LDA predicts that HfO2 with the monoclinic P21/c structure and dual cation substitution by Sr (3.12%) and Mo (3.12%) (σ = 0, single SQS configuration, Hf30SrMoO64) (remark: not checked against measurements) has an energy relative to the polar Pca21 phase of -40.2 meV per formula unit.
PBEsol gives antipolar orthorhombic (Pbca) Hf0.5Zr0.5O2 with Ag on 6.25% of the cation sites and compensating vacancies on 4.69% of the O sites (stress-free, one quasi-random Hf15Zr15Ag2O61 cell) (remark: not checked against measurements) an energy relative to the polar Pca21 phase of -9.8 meV per formula unit.
r²SCAN+rVV10 predicts that the antipolar Pbca phase of HfO2 with La and V substituted on 3.12% and 3.12% of the cation sites, respectively (σ = 0, single SQS configuration, Hf30LaVO64) (remark: not checked against measurements) has an energy relative to the polar Pca21 phase of -16.1 meV per formula unit.
r2SCAN gives tetragonal (P42/nmc) ZrO2 with Ba on 3.12% of the cation sites and Mo on 3.12% of the cation sites (stress-free, one quasi-random Zr30BaMoO64 cell) (remark: the same calculation in r2SCAN+rVV10 missed its lab check) an energy relative to the polar Pca21 phase of 2.7 meV per formula unit.
r²SCAN+rVV10 gives antipolar orthorhombic (Pbca) HfO2 with Ca on 3.12% of the cation sites and Ta on 6.25% of the cation sites (stress-free, one quasi-random Hf29Ta2CaO64 cell) (remark: not checked against measurements) an energy relative to the polar Pca21 phase of -19.7 meV per formula unit.
PBEsol gives antipolar orthorhombic (Pbca) Hf0.75Zr0.25O2 doped with 6.25 cat.% La, charge-compensated by oxygen vacancies on 1.56% of the O sites (σ = 0, single SQS configuration, Hf23Zr7La2O63) (remark: not checked against measurements) an energy relative to the polar Pca21 phase of -8.1 meV per formula unit.
HSE06 on r²SCAN+rVV10 geometries predicts that antipolar orthorhombic HfO2 (Pbca) with 12.5 cat.% La, 6.25 cat.% Si and charge-compensating oxygen vacancies (3.12% of O sites) (σ = 0, single SQS configuration, Hf26La4Si2O62) (remark: not checked against measurements) has an energy relative to the polar Pca21 phase of -1.4 meV per formula unit.
r2SCAN gives monoclinic (P21/c) Hf0.75Zr0.25O2 with Ca on 6.25% of the cation sites and compensating vacancies on 3.12% of the O sites (stress-free, one quasi-random Hf23Zr7Ca2O62 cell) (remark: not checked against measurements) an energy relative to the polar Pca21 phase of -45.1 meV per formula unit.
r2SCAN predicts that antipolar orthorhombic (Pbca) HfO2 with Y on 6.25% of the cation sites, Gd on 6.25% of the cation sites and compensating vacancies on 3.12% of the O sites (stress-free, one quasi-random Hf28Y2Gd2O62 cell) (remark: not checked against measurements) has an energy relative to the polar Pca21 phase of -3.9 meV per formula unit.
PBEsol predicts that Al,Cl-codoped t-ZrO2 (P42/nmc) with 3.12% Al on the cation sublattice and 1.56% Cl on the anion sublattice (σ = 0, single SQS configuration, Zr31AlO63Cl) (remark: the same calculation in r2SCAN+rVV10 missed its lab check) has an energy relative to the polar Pca21 phase of 19.6 meV per formula unit.
HSE06 on r²SCAN+rVV10 geometries gives t-phase ZrO2 (space group P42/nmc) with 6.25 cation% Mg and 12.5 cation% Ta (σ = 0, single SQS configuration, Zr26Ta4Mg2O64) (remark: the same calculation in r2SCAN+rVV10 missed its lab check) an energy relative to the polar Pca21 phase of 26.6 meV per formula unit.
r2SCAN gives the antipolar Pbca phase of ZrO2 with Mg and Ta substituted on 3.12% and 6.25% of the cation sites, respectively (σ = 0, single SQS configuration, Zr29Ta2MgO64) (remark: not checked against measurements) an energy relative to the polar Pca21 phase of -9.0 meV per formula unit.
r²SCAN+rVV10 predicts that tetragonal (P42/nmc) HfO2 with Y on 12.5% of the cation sites and W on 6.25% of the cation sites (stress-free, one quasi-random Hf26Y4W2O64 cell) (remark: this method missed its lab check; the tetragonal cell is distorted, and is tetragonal only on average) has an energy relative to the polar Pca21 phase of -0.8 meV per formula unit.
r²SCAN+rVV10 gives antipolar orthorhombic (Pbca) Hf0.5Zr0.5O2 with Y on 12.5% of the cation sites and F on 6.25% of the anion sites (stress-free, one quasi-random Hf14Zr14Y4O60F4 cell) (remark: not checked against measurements) an energy relative to the polar Pca21 phase of -12.1 meV per formula unit.
r²SCAN+rVV10 gives antipolar orthorhombic HfO2 (Pbca) with 12.5 cat.% Gd, 6.25 cat.% Si and charge-compensating oxygen vacancies (3.12% of O sites) (σ = 0, single SQS configuration, Hf26Gd4Si2O62) (remark: not checked against measurements; the polar phase is strongly distorted) an energy relative to the polar Pca21 phase of -0.4 meV per formula unit.
HSE06 on r²SCAN+rVV10 geometries gives non-polar orthorhombic (Pbcn) ZrO2 with Se on 3.12% of the anion sites (no external stress, supercell composition Zr32O62Se2) (remark: not checked against measurements) an energy relative to the polar Pca21 phase of 6.1 meV per formula unit.